Within r2SCAN shifted to the HSE06 gap, LiMg$_4$V$_3$O$_{12}$ [I-42d, tetragonal] is found to have a refractive index at 589 nm (across c) of 2.04 and a refractive index at 589 nm (along c) of 1.96.

CsPuH$_2$F$_6$ [C2/c, monoclinic] was studied in r2SCAN shifted to the HSE06 gap, where its refractive index at 589 nm (nearly perpendicular to the bc plane) equals 1.45, its refractive index at 589 nm (at 10° from c) equals 1.47 and its refractive index at 589 nm (at 10° from b) equals 1.49.